r2SCAN predicts that trigonal KCdCrBr6 (space group P312) (-0.5% biaxial strain in the (0001) plane) has a maximum local spin moment of 3.035 μ_B, a strain energy of 0.222 meV per atom and an average in-plane stress (σ_xx + σ_yy)/2 (tensile > 0) of -0.192 GPa.
PBEsol gives tetragonal Mn5SeTe4 (space group I-4m2) (no spin) a unit cell dimension a of 3.777 Å, a c of 30.06 Å, a crystal density of 6.690 g/cm³ and an average distance from each atom to its closest neighbor of 2.390 Å.
r2SCAN predicts that orthorhombic NbNi (space group Pmma) (+1.2% uniaxial strain along [001]) has a mean atomic volume of 14.1 Å^3/atom.
RS-DDH predicts that triclinic C10H15N3O8 (space group P1) has a calculated direct band gap of 7.820 eV.
r2SCAN+D3(BJ) predicts that hexagonal Kr (krypton) (space group P6_3/mmc) (at 8 GPa) has a calculated direct band gap of 8.759 eV. As measured, Kr (solid, Fm-3m) at ambient pressure has a band gap of 11.7 eV (from Wannier series limit, n=2 and 3 lines, optical exciton series).
HSE06 predicts that scheelite-type BaMoO4 (space group I41/a) (+3% uniaxial strain along [100]) has a c of 12.68 Å, a crystal density of 4.848 g/cm³, an average distance from each atom to its closest neighbor of 1.924 Å, a shortest Ba–neighbor distance in the first coordination shell of 2.735 Å, a first-shell Ba bond distance (max.) of 2.835 Å and a strain averaged over the two transverse directions of -1.073 %. In experiments on unstrained BaMoO4 (I41/a), the density is 4.975 g/cm³ (298 K). In experiments on unstrained BaMoO4 (scheelite, I41/a), a = 5.62, c = 12.82 Å (X-ray diffraction).
WC predicts that tetragonal Nb2MoIr (space group P4/mmm) has a density of electronic states g(E) within roughly 0.2 eV on either side of the Fermi level of 0.755 states/eV per atom and an average Fermi velocity of 4.009 10⁵ m/s.
WC gives tetragonal MnPt4Co5 (space group P4/m) a net magnetization of 1.32 μB per atom.
SevenNet-l3i5 (machine-learned potential) predicts that tetragonal MoWO6 (space group P4mm) (-2.4% uniaxial strain along [110]) has a mean atomic volume of 14.4 Å^3/atom.
PBEsol predicts that trigonal MgBeHg4Se6 (space group P3m1) has a calculated band gap of 0.00 eV.
MACE-MPA-0 (machine-learned potential) gives trigonal LaScGeN2O2 (space group P3m1) a lowest zone-centre optic mode frequency (negative when imaginary) of 103.5 cm^-1.
r2SCAN+rVV10 gives tetragonal NiPdCu4Zn6 (space group I4/mmm) a mean atomic volume of 12.4 Å^3/atom.